First-principles data

At the transition-state theory on optB88-vdW//r2SCAN+rVV10 level, the reaction Hf(NMe2)4 → Hf(NMe2)3* + NMe2* (Hf(NMe2)4 = tetrakis(dimethylamido)hafnium) at a full inhibitor layer of butanethiol (bound by BuSH → C4H9S* + ½ H2; 5.9 per nm²), less one molecule per cell, on bare Mo(110) slab (surface cell area 1.54 nm², p = 10 Pa) (remark: not checked against measurements; a surface atom is drawn up, over an unknown barrier; from a constrained structure, not a true saddle; with estimated vibrations) shows a log10 of the first-order rate constant for reaction of the adsorbed species, in s⁻¹, at 250 °C of -49.9.
According to GGA-PBEsol, C8 Cs1 [P6/mmm] (DFT-r2SCAN optimised crystal structure) has a specific Sharvin conductance, (0001) plane of 0.0792 ×10¹⁵ S/m², a specific Sharvin conductance, (10-10) plane of 0.414 ×10¹⁵ S/m², a specific Sharvin conductance, (11-20) plane of 0.429 ×10¹⁵ S/m² and a specific Sharvin conductance, (10-11) plane of 0.343 ×10¹⁵ S/m².
At the r²SCAN level, an H atom (neighbours Ga at 1.53 Å (which has 3 O); nearest O at 2.24 and 2.69 Å) at an O vacancy holding two H (charge 0; as two H on metals; the missing O was bonded to 2 In and 1 Zn; nearest metals In at 2.0 Å, In at 2.1 Å, Zn at 2.2 Å, Ga at 2.9 Å and Zn at 3.3 Å) in a-InGaZnO<sub>4</sub> (cooling rate 3 K/ps) (remark: such values missed their lab check, which had only other elements; a learned potential made the glass) shows a ²H quadrupole coupling constant C_Q of 0.085 MHz and a quadrupolar asymmetry of 0.07.
At the ωB97M-V/C-PCM//B3LYP-D4 with no outer waters level, [Cu(H<sub>2</sub>O)<sub>6</sub>]^2+ + CH<sub>4</sub>N<sub>2</sub>S <=> [Cu(CH<sub>4</sub>N<sub>2</sub>S)(H<sub>2</sub>O)<sub>5</sub>]^2+ + H<sub>2</sub>O (aqueous) (ligand, in any protonation state: thiourea) (remark: the same calculation in ωB97M-V/SMD missed its lab check; a structure keeps a stray imaginary mode) shows a log10 K<sub>assoc</sub> at T = 25 °C of 3.1.
According to HSE06 ΔSCF on r2SCAN+rVV10 geometries, a Hf atom (in Cl3Hf; bonded to 3 Cl, and to 2 F of the surface) of reacted HfCl4 (split into Cl3FHf (with F from the slab, on F) and Cl (on Si)) on fluorine-terminated silicon (111) with one fluorine atom on each outermost silicon atom (surface concentration Γ = 0.87 nm⁻²) (remark: not checked against measurements; an idealized termination; other products may be lower; less sure for a transition metal in a compound) has a ΔE<sub>B</sub>(Hf 4f7/2) relative to Hf bound to 4 Cl in HfCl<sub>4</sub>(g) of -0.58 eV.
According to RPBE//r2SCAN+rVV10, the reaction Ti(acac)3* + Hacac(g) → Ti(acac)4* + H* (on O) at a top Ti atom (originally bonded to 5 O) on clean TiO<sub>2</sub>(110) (rutile) (A = 1.15 nm² per surface cell) (remark: not checked against measurements; a state may be metastable; crowded by its periodic images; sensitive to the slab's thickness) has a reaction energy of the ligand's uptake of 1.45 eV.
According to rev-vdW-DF2, Ru(dmbd)(CO) adsorbed on Al-terminated RuAl(100) (dmbd: 2,3-dimethylbutadiene) (remark: this method missed its lab check) has a reaction energy to form it from solid ruthenium and gaseous CH<sub>4</sub>, H<sub>2</sub>O and H<sub>2</sub> of 4.93 eV.
According to optB88-vdW//rev-vdW-DF2, Ru5 Si3 [Pbam] has a formation energy of -0.34 eV per atom.